Simulation summary

Q: What does DFT-r2SCAN give for the (100) surface of Y2Ni2Cu3 in C2/m (13.2 Å film)?
A: The mean nearest-neighbour (NN) spacing is 2.535 Å, the distance between the top and bottom atomic planes of the slab is 11.46 Å and the smallest interatomic separation is 2.414 Å.

Q: What does DFT-PBEsol give for the Co$_{4}$Pt$_{3}$Pd$_{2}$Ni (110) surface in #123 (3.8 Å film)?
A: The mean nearest-neighbour (NN) spacing is 2.447 Å, the distance between the top and bottom atomic planes of the slab is 1.924 Å and the smallest interatomic separation is 2.363 Å.

Task: estimate the DFT-r2SCAN result for the NiAl$_{5}$ (10$\bar{1}$0) surface in #164 (7.3 Å film).
Answer: mean nearest-neighbour (NN) spacing 2.562 Å, distance between the top and bottom atomic planes of the slab 7.404 Å and smallest interatomic separation 2.384 Å

Task: estimate the DFT-r2SCAN result for the (110) surface of Ti2CoPd in P4/mmm (9.9 Å film) (remark: doubtful).
Answer: mean nearest-neighbour (NN) spacing 2.555 Å, distance between the top and bottom atomic planes of the slab 8.325 Å and smallest interatomic separation 2.435 Å

Task: estimate the DFT-r2SCAN result for the LaO$_{2}$ (010) surface in #38 (5.6 Å film).
Answer: mean nearest-neighbour (NN) spacing 2.036 Å, distance between the top and bottom atomic planes of the slab 5.136 Å and smallest interatomic separation 1.477 Å

Task: estimate the DFT-r2SCAN result for the (0001) surface of Mg2In7 in P-31m (14.6 Å film).
Answer: mean nearest-neighbour (NN) spacing 3.148 Å, distance between the top and bottom atomic planes of the slab 12.28 Å and smallest interatomic separation 3.101 Å

Task: estimate the DFT-PBEsol result for the CrAl$_{4}$ (101) surface in #87 (12.1 Å film).
Answer: mean nearest-neighbour (NN) spacing 2.604 Å, distance between the top and bottom atomic planes of the slab 11.55 Å and smallest interatomic separation 2.586 Å

Task: estimate the DFT-HSE06 result for the (11-20) surface of CdInSbSe in R3m (9.0 Å film).
Answer: mean nearest-neighbour (NN) spacing 2.675 Å, distance between the top and bottom atomic planes of the slab 7.738 Å and smallest interatomic separation 2.598 Å

Q: What does DFT-HSE06 give for the (010) surface of Na4TlI5 in Immm (13.2 Å film)?
A: The mean nearest-neighbour (NN) spacing is 3.227 Å, the distance between the top and bottom atomic planes of the slab is 10.62 Å and the smallest interatomic separation is 3.152 Å.

Task: estimate the DFT-HSE06 result for the (001) surface of LiLuS2 in I41/amd (8.1 Å film).
Answer: mean nearest-neighbour (NN) spacing 2.637 Å, distance between the top and bottom atomic planes of the slab 5.834 Å and smallest interatomic separation 2.578 Å

Task: estimate the DFT-PBEsol result for the lanthanum diantimonide (010) surface in #14 (10.9 Å film).
Answer: mean nearest-neighbour (NN) spacing 2.965 Å, distance between the top and bottom atomic planes of the slab 8.877 Å and smallest interatomic separation 2.791 Å

Task: estimate the DFT-r2SCAN result for the La$_{4}$Sc (101) surface in #139 (10.7 Å film).
Answer: mean nearest-neighbour (NN) spacing 3.431 Å, distance between the top and bottom atomic planes of the slab 9.902 Å and smallest interatomic separation 3.249 Å